First-principles data

Task: estimate the r2SCAN+rVV10 result for the etch step (*O)SiF3 + NF3(g) → *ONF2 + SiF4(g) (NF3 breaking the last Si-O back bond; once the site has reacted with 1 HF) on a-SiO$_{2}$ (4.1 F/nm²) (Si site with initial Si-F bond lengths of 1.56, 1.57 and 1.57 Å and Si-O of 1.61 Å, cleavage of the 1.61 Å bond, 1.45 nm² surface cell) (remark: one patch of a glass that a learned potential made; one site of one small amorphous model; the surface is metastable, as it has a lower form; charges from the smooth valence density).
Answer: transition-state Bader charge q of the reacting oxygen atom -1.42 e, transition-state Bader charge q of the reacting silicon atom 3.30 e, transition-state Bader charge q of the reacting nitrogen atom 0.94 e and transition-state Bader charge q of the reacting fluorine atom -0.79 e

Q: What does r2SCAN give for substitutional cadmium on the gallium site adjacent to substitutional magnesium on the gallium site (Cd$_\text{Ga}$–Mg$_\text{Ga}$) in wurtzite gallium nitride (space group P6$_{3}$mc) (global-minimum configuration found for each charge state) (remark: not checked against measurements)?
A: The (-1/0) thermodynamic transition level above the valence band edge is 0.25 eV, the rate of change with pressure of E$_{T}$ − E$_{V}$ for the (0/-1) level is 1 meV/GPa and the pressure coefficient of E$_{C}$ − ε(0/-1) is 35 meV/GPa.

Q: What does r2SCAN+rVV10 give for the band of the antisymmetric N-H stretch of weakly hydrogen-bonded NH2 bonded to Si (6 modes per cell) at the reacting site before the step N-H* + HfBr4 → N-HfBr3* + HBr on β-Si$_{3}$N$_{4}$(0001) functionalized with NH$_{2}$ at 6.0/nm² and NH at 6.0/nm² (cell covering 1.5 square nanometres) (remark: such values missed their lab check in r2SCAN+rVV10; rough for a hydrogen-bonded group)?
A: The Morse estimate of the anharmonic vibrational wave number is 3442 1/cm.

Task: estimate the r2SCAN result for a single Ti impurity atom in glassy SiOₓ with x = 1.5 (charge state +3, averaged over the lowest-energy site in each cell) (remark: the glass is a bond-switching model).
Answer: total magnetic moment 1 μ_B

Q: What does PBEsol on rescaled r2SCAN geometries give for an isolated 1.18 nm thick (001) slab of ditungsten nitride (space group I4$_{1}$/amd) (18 atomic layers, W planes terminating both faces, slab boundary 0.14 Å above the next N layer, 300 K, current along the in-plane ⟨100⟩ axis of higher conductance) (remark: not checked against measurements)?
A: The ballistic conductance per unit width is 12.3 G₀/nm, the area-specific ballistic conductance G$_{bal}$/A is 0.813 ×10¹⁵ S/m², the ballistic conductance per unit area relative to bulk is 0.886 and the σ/σ$_{bulk}$ (same constant τ) is 0.724.

Q: What does HSE06 on r2SCAN geometries give for a Ga atom (bonded to 4 O; 3.10 Å from the defect) at an O vacancy with one H 2.5 Å away (charge -1; as H on metal; the missing O was bonded to 1 In and 2 Zn; the metals nearest to the vacant site are Zn at 1.2 Å, In at 1.9 Å, Zn at 2.8 Å, Ga at 3.1 Å and Ga at 3.4 Å) in amorphous InGaZnO4 of low density (5.24 g/cm³) (remark: such values missed their lab check; a learned potential made the glass; metals trap two of the electrons, and in HSE06 such forms are almost never as stable as charge +1; the sign means little, as η is near 1)?
A: The C_Q (e²qQ/h) of ⁷¹Ga is 14.6 MHz.

Q: What does HSE06 give for substitutional niobium on the hafnium site adjacent to substitutional silicon on the hafnium site (Nb$_\text{Hf}$–Si$_\text{Hf}$) in m-hafnia (net magnetization 2 μB (q = -1), 1 μB (q = -2), metastable geometry for q = -2) (remark: from an extrapolated curve; such barriers missed their lab check, and real ones can be far lower)?
A: The E$_{b}$ (Marcus), electron capture, q = -1 is 0.09 eV.

Task: estimate the r2SCAN result for O on C's site next to S on C's site in 4H-SiC (space group P63mc) (4H polytype, charge +2, on the C site with 4 Si at 1.89 Å).
Answer: Si Bader charge (one atom, 1.7 Å from the defect center) 1.97 e, q$_{Bader}$(Si) at 2.5 Å from the defect centre (mean of 2 atoms, lower-valued of 2 distinct sets there) 2.73 e, q$_{Bader}$(Si) at 2.5 Å from the defect centre (mean of 2 atoms, higher-valued of 2 distinct sets there) 2.83 e, C Bader charge averaged over 2 atoms located 2.6 Å from the center of the defect -2.75 e, C Bader charge averaged over 2 atoms located 2.9 Å from the center of the defect -2.70 e and C Bader charge (one atom, 3.4 Å from the defect center) -2.71 e